Simulation summary

compound  system  method  remark  result
amorphous form of Ga$_2$O$_3$  O atom (bonded to 3 Ga at 1.78 to 2.27 Å), undefected host, quenched structure no. 1  r2SCAN with semicore states  such values missed their lab check; a learned potential made the glass; the sign means little, as η is near 1  ¹⁷O C_Q 5.91 MHz
amorphous In-Ga-Zn oxide (In:Ga:Zn = 1:2:1)  O atom (bonded to 1 In and 2 Ga; 2.92 Å from the defect) at an O vacancy (charge 0; the missing O was bonded to 1 In, 2 Ga and 1 Zn; nearest metals Ga at 1.6 Å, In at 1.6 Å, Zn at 1.9 Å, Ga at 3.2 Å and Ga at 3.2 Å)  LAK on r2SCAN geometries  such values missed their lab check; a learned potential made the glass; includes a lasting rearrangement of the glass  ¹⁷O C_Q 4.85 MHz
amorphous In-Ga-Zn oxide (In:Ga:Zn = 1:1:2)  O atom (bonded to 1 In and 3 Zn; 3.50 Å from the defect) at an O vacancy holding one H (charge -1; as H on metal; the missing O was bonded to 1 In, 1 Ga and 2 Zn; nearest metals Zn at 2.0 Å, Ga at 2.0 Å, In at 2.1 Å, Zn at 2.3 Å and Zn at 3.4 Å)  r2SCAN meta-GGA  such values missed their lab check; a learned potential made the glass; it may ionize in a larger cell; metals trap two of the electrons, and in HSE06 such forms are almost never as stable as charge +1  ¹⁷O C_Q 1.45 MHz; EFG asymmetry parameter η 0.87
a-InGaZnO$_4$ at a low density of 5.53 g/cm³  O atom (bonded to 2 Ga and 1 Zn; 2.91 Å from the defect) (the lower in coupling of 2 such) at an O vacancy holding one H (charge -1; as H on metal; the missing O was bonded to 1 Ga and 2 Zn; nearest metals Ga at 1.6 Å, Zn at 2.4 Å, Zn at 2.8 Å, Zn at 3.3 Å and Ga at 3.3 Å)  r2SCAN meta-GGA  such values missed their lab check; a learned potential made the glass; metals trap two of the electrons, and in HSE06 such forms are almost never as stable as charge +1  ¹⁷O C_Q 5.08 MHz; EFG asymmetry parameter η 0.70
amorphous InGaZnO_x (In/Ga/Zn molar ratio 1/3/2)  O atom (bonded to 1 Ga and 3 Zn; 2.90 Å from the defect) at interstitial H (charge +1; as a hydroxyl; nearest metals Zn at 2.4 Å, In at 2.4 Å, Zn at 2.5 Å, Zn at 2.7 Å and Zn at 2.7 Å)  r2SCAN meta-GGA  such values missed their lab check; a learned potential made the glass  ¹⁷O C_Q -3.08 MHz; EFG asymmetry parameter η 0.31
amorphous InGaZnO_x (In/Ga/Zn molar ratio 5/1/6)  O atom (bonded to 2 In and 1 Zn; 3.83 Å from the defect) at interstitial H (charge +1; as a hydroxyl; nearest metals Zn at 2.3 Å, In at 2.4 Å, In at 2.5 Å, Zn at 2.6 Å and In at 3.0 Å)  r2SCAN meta-GGA  such values missed their lab check; a learned potential made the glass  ¹⁷O C_Q 5.08 MHz; EFG asymmetry parameter η 0.65
amorphous InGaZnO_x (In/Ga/Zn molar ratio 3/1/2)  O atom (bonded to 2 In and 2 Ga at 1.88 to 2.58 Å), undefected host, quenched structure no. 7  r2SCAN meta-GGA  such values missed their lab check; a learned potential made the glass  ¹⁷O C_Q 3.67 MHz; EFG asymmetry parameter η 0.38
amorphous In-Ga-Zn oxide (In:Ga:Zn = 1:3:6)  O atom (bonded to 1 Ga and 3 Zn at 1.87 to 2.14 Å), defect-free, quenched sample 2  LAK on r2SCAN geometries  such values missed their lab check; a learned potential made the glass  ¹⁷O C_Q 2.12 MHz
amorphous InGaZnO_x (In/Ga/Zn molar ratio 10/1/1)  O atom (bonded to 4 In; 3.85 Å from the defect) at interstitial H (charge -1; as a hydroxyl; nearest metals In at 2.6 Å, Ga at 2.7 Å, In at 2.7 Å, In at 3.1 Å and Zn at 3.2 Å)  LAK on r2SCAN geometries  such values missed their lab check; a learned potential made the glass; metals trap two of the electrons, and in HSE06 such forms are almost never as stable as charge +1; includes a lasting rearrangement of the glass  ¹⁷O C_Q -1.59 MHz
amorphous In-Ga oxide (In:Ga = 3:1)  O atom (bonded to 3 In and 1 Ga at 1.90 to 2.49 Å), defect-free, quenched sample 2  HSE06 on r2SCAN geometries  such values missed their lab check; a learned potential made the glass; the sign means little, as η is near 1  ¹⁷O C_Q 2.47 MHz
amorphous In-Zn oxide (In:Zn = 1:2)  O atom (bonded to 4 Zn; 2.91 Å from the defect) at interstitial H (charge +1; as a hydroxyl; nearest metals Zn at 2.5 Å, Zn at 2.6 Å, In at 2.6 Å, In at 2.6 Å and Zn at 2.8 Å)  r2SCAN meta-GGA  such values missed their lab check; a learned potential made the glass  ¹⁷O C_Q -1.04 MHz; EFG asymmetry parameter η 0.67
In-Zn-O in the amorphous phase (In:Zn at. ratio 1:1)  O atom (bonded to 1 In and 2 Zn; 3.68 Å from the defect) at interstitial H (charge -1; as a hydroxyl; nearest metals Zn at 2.5 Å, In at 2.6 Å, In at 2.7 Å, Zn at 2.8 Å and In at 2.8 Å)  LAK on r2SCAN geometries  such values missed their lab check; a learned potential made the glass; it may ionize in a larger cell; metals trap two of the electrons, and in HSE06 such forms are almost never as stable as charge +1; includes a lasting rearrangement of the glass  ¹⁷O C_Q 3.84 MHz
In-Ga-O in the amorphous phase (In:Ga at. ratio 1:1)  O atom (bonded to 2 In and 1 Ga; 3.46 Å from the defect) at an O vacancy holding one H (charge -1; as H on metal; the missing O was bonded to 3 In and 1 Ga; nearest metals Ga at 1.7 Å, In at 1.8 Å, In at 2.5 Å, Ga at 3.6 Å and Ga at 3.7 Å)  HSE06 on r2SCAN geometries  such values missed their lab check; a learned potential made the glass; metals trap two of the electrons, and in HSE06 such forms are almost never as stable as charge +1  ¹⁷O C_Q 5.63 MHz
amorphous form of In$_2$O$_3$  O atom (bonded to 4 In at 2.09 to 2.33 Å), undefected host, quenched structure no. 3  LAK on r2SCAN geometries  such values missed their lab check; a learned potential made the glass  ¹⁷O C_Q -1.50 MHz
In-Ga-O in the amorphous phase (In:Ga at. ratio 1:2)  O atom (bonded to 1 In and 2 Ga; 3.27 Å from the defect) at interstitial H (charge +1; as a hydroxyl; nearest metals Ga at 2.5 Å, Ga at 2.5 Å, Ga at 2.7 Å, Ga at 3.3 Å and Ga at 3.5 Å)  r2SCAN meta-GGA  such values missed their lab check; a learned potential made the glass  ¹⁷O C_Q 5.00 MHz; EFG asymmetry parameter η 0.22
amorphous InGaZnO_x (In/Ga/Zn molar ratio 2/1/3)  O atom (bonded to 1 Ga and 2 Zn at 1.83 to 1.95 Å), undefected host, quenched structure no. 1  HSE06 on r2SCAN geometries  such values missed their lab check; a learned potential made the glass  ¹⁷O C_Q 3.86 MHz